Computed values

With PET-OMat-S (machine-learned potential), we obtain for the TaNb2Al9(100) surface in C2/m, monoclinic (thickness t = 4.3 Å) a surface energy σ of 2.0 J/m².